Calculated properties

When tetragonal Zr2WSi2 in P4/mbm (+2.4% (001) biaxial strain) is calculated with TM, the R(589 nm) is 49.94 %, the extinction coefficient k at 589 nm is 2.755, the index of refraction n for 193 nm light is 2.119 and the extinction coefficient k at 193 nm is 2.607.
When tetragonal Hf4NbGa3 in I4/mmm is calculated with SG4, the R(589 nm) is 60.70 %, the index of refraction n for 589 nm light is 4.343, the extinction coefficient k at 589 nm is 3.957, the index of refraction n for 193 nm light is 1.373 and the extinction coefficient k at 193 nm is 2.214.